DFT results

With PET-OMAD-S (machine-learned potential), we obtain for a sheet of Zr2Sn2S4TeSe3 an alloy formation energy referenced to the corresponding ZrSnS₂Se₂ and ZrSnS₂Te₂ sheets of 4.496 meV per atom.

Calculations on a sheet of Zr2Sn2S4Te3Se with DFT-PBEsol (remark: doubtful) yield an alloy formation energy referenced to the corresponding ZrSnS₂Se₂ and ZrSnS₂Te₂ sheets of -4.243 meV per atom.